DFT results

monoclinic Os5Ti4Ge (C2/m, No. 12) by r2SCAN => bulk modulus 269 GPa
orthorhombic Al2GaTe3 (Cmc21, No. 36) by r²SCAN+D4 => bulk modulus 20 GPa
tetragonal ZnCuLiSiS4 (P-421m, No. 113) by r2SCAN => bulk modulus 65 GPa
trigonal Ga2Ge2AsTe (P-3m1, No. 164) by r2SCAN => bulk modulus 32 GPa
monoclinic In3AuAg2O6 (C2/m, No. 12) by r²SCAN+rVV10 => bulk modulus 135 GPa
monoclinic SbAs3Te6 (P21/m, No. 11) by r²SCAN+rVV10 => bulk modulus 25 GPa
orthorhombic Be2Zn25S26 (Imm2, No. 44) by r2SCAN => bulk modulus 72 GPa
tetragonal BiNaS2 (P41212, No. 92) by r²SCAN+rVV10 => bulk modulus 34 GPa
antiperovskite Ca3PN (Pnma, No. 62) by r2SCAN => bulk modulus 67 GPa
Ir2TeS3 (Pnma) by r²SCAN+rVV10 => bulk modulus 123 GPa
triclinic RbCs6SiAs7S15 (P1, No. 1) by r2SCAN => bulk modulus 10 GPa
FeCo3C2 (Pm) by r2SCAN => bulk modulus 228 GPa